crystal; space group; system; method; remark; result
Ge4Si3; R3m; neutral vacant Ge site (site 6 of 8), 42-atom host supercell, Ge-rich regime; GGA-PBEsol; doubtful; E_f 2.28 eV
YCl; -; S incorporated on the Cl sublattice in a sheet, 25% S-doped; LDA; doubtful: this method may have relaxed the cell to another structure than the given one; work function Φ 4.32 eV
CoFe (0 1 0) surface; Cmmm; thickness t = 4.0 Å; RPBE; -; work function Φ 4.51 eV
BaSrTiO4 (1 0 0) surface; I4mm; thickness t = 9.8 Å; rigid-ion Morse (force field); -; E_surf 1.08 J/m²
Zr4S4TeSe3; -; sheet; PW91; -; IP 5.61 eV
CdHgSSe; P3m1; -; PET-OMAD-S (machine-learned potential); -; mean atomic volume 26.7 Å³/atom
TaNb2Al9; Immm; -; r²SCAN; -; density of states N(E) averaged over approximately EF ± 0.4 eV 0.158 states/eV per atom
Ge4SSe2Te; R3m; neutral Se-on-Ge antisite (site 2 of 4), 32-atom supercell, referenced to the pure elements; GGA-PBE; -; E_f 1.31 eV
orthorhombic PtSi; Pnma; Sb incorporated on the Si sublattice, 25% Sb-doped; GGA-PBE; -; density of states N(E) averaged over approximately EF ± 0.4 eV 0.307 states/eV per atom
Hg6SSe2Te3; P3m1; neutral S-on-Se antisite (site 2 of 2), 36-atom supercell, referenced to the pure elements; WC; doubtful: it includes the strain energy of another functional's geometry; E_f 0.06 eV
Na2SeO (1 1 0) surface; P4/mmm; thickness t = 4.1 Å; GGA-PBE; -; "mean nearest-neighbour (NN) spacing 2.424 angstrom; film thickness (nucleus to nucleus) 2.219 angstrom; minimum distance between any two atoms 2.416 angstrom"
LaScSb; I4/mmm; (100) surface, 4.5 Å film; GGA-PBE; -; density of states N(E) averaged over approximately EF ± 0.2 eV 1.804 states/eV per atom